Calculated properties

Compound & Space group & Case & Functional & Remark & top zone-centre optical mode [cm^-1] \\
\hline
scandium oxysulphide & P3̄m1 & uniaxially strained by -4.5% along [0001] & GGA-PBEsol & without LO-TO splitting & 525 \\